Simulation summary

According to optB88-vdW, CsGaSe2 (No. 15) has a harmonic average of the effective mass of holes over crystal directions of 1.491 m_0. According to PBEsol, Ga3Al3P4As2 (P3m1) has a harmonic average of the effective mass of holes over crystal directions of 0.251 m_0, a G_VRH of 46.27 GPa, a VRH-averaged elastic modulus E of 116.4 GPa, a C11 of 150.2 GPa and a C12 of 49.26 GPa. According to r2SCAN, ordered BeZnS1.75Se0.25 (No. 156) has a harmonic average of the effective mass of holes over crystal directions of 0.592 m_0. According to r2SCAN+D3(BJ), ordered AlSCl0.5Br0.5 (No. 8) (remark: doubtful) has a harmonic average of the effective mass of holes over crystal directions of 1.122 m_0. At the r2SCAN level, AuCu2PS4 (No. 121) shows a harmonic average of the effective mass of holes over crystal directions of 0.837 m_0. At the AM05 level, Mg2GeO4 (No. 122) (remark: doubtful) shows a harmonic average of the effective mass of holes over crystal directions of 3.256 m_0. According to r2SCAN, MgTa2O6 (No. 12) (remark: doubtful) has a harmonic average of the effective mass of holes over crystal directions of 2.824 m_0. At the LDA level, PbGeTeO6 (P312) shows a harmonic average of the effective mass of holes over crystal directions of 0.648 m_0.